ThOs₂Ge₂ [#139] by r2SCAN meta-GGA => Drude plasma frequency 4.17 eV, RMS Fermi velocity 4.93 ×10⁵ m/s, electrical resistivity times electron MFP 15.2 ×10⁻¹⁶ Ω m², minimum plasma frequency 3.19 eV, max. plasma freq. 5.64 eV, ρλ product along the best axis 8.99 ×10⁻¹⁶ Ω m²
Y2MgPt3Ge4 [P-4m2] by r2SCAN meta-GGA => Drude plasma frequency 4.48 eV, RMS Fermi velocity 7.07 ×10⁵ m/s, electrical resistivity times electron MFP 17.8 ×10⁻¹⁶ Ω m², minimum plasma frequency 3.65 eV, max. plasma freq. 4.84 eV, ρλ product along the best axis 15.9 ×10⁻¹⁶ Ω m²
HfTaFe₂ [#123] by r2SCAN meta-GGA => Drude plasma frequency 4.02 eV, RMS Fermi velocity 4.06 ×10⁵ m/s, electrical resistivity times electron MFP 13.0 ×10⁻¹⁶ Ω m², minimum plasma frequency 4.02 eV, max. plasma freq. 4.03 eV, ρλ product along the best axis 12.5 ×10⁻¹⁶ Ω m²
Nb₃InC [#63] by r2SCAN meta-GGA => Drude plasma frequency 3.30 eV, RMS Fermi velocity 3.61 ×10⁵ m/s, electrical resistivity times electron MFP 17.8 ×10⁻¹⁶ Ω m², minimum plasma frequency 2.76 eV, max. plasma freq. 3.74 eV, ρλ product along the best axis 14.1 ×10⁻¹⁶ Ω m²